Computed values

Compound, Functional, Second-order elastic constant C11 [GPa], Second-order elastic constant C12 [GPa], Second-order elastic constant C44 [GPa]
eta-carbide Al2CNiTi3, r2SCAN, 308, 99.1, 123